DFT results

When monoclinic K2Te5 (space group C2/m, #12) is calculated with r2SCAN+rVV10, the formation energy per atom is -0.62 eV atom⁻¹.